DFT results

r2SCAN on HSE06 geometries run on monoclinic ZrO2 (P21/c), La–Nb defect pair (LaZr–NbZr), charge +1, spin 1/2, about C1 symmetry, nucleus: Zr with 7 O at 2.03 to 2.51 Å, 2.51 Å from the atom with the most spin (remark: a lower, rearranged state exists) finished: ⁹¹Zr quadrupole coupling constant C_Q = 28.4 MHz, net unpaired spin inside the atomic Voronoi polyhedron = -0.014 electrons
DD-PBE0 on HSE06 geometries run on ordered Hf0.5Zr0.5O2 (Pc), Al–Y defect pair (AlZr–YHf), polar orthorhombic phase, Hf and Zr in alternate (001) planes, charge -1, spin 1/2, about C1 symmetry, nucleus: Zr with 7 O at 2.02 to 2.40 Å, 2.4 Å from the atom with the most spin (remark: this charge is never the stable one) finished: ⁹¹Zr quadrupole coupling constant C_Q = -35.7 MHz, net unpaired spin inside the atomic Voronoi polyhedron = -0.010 electrons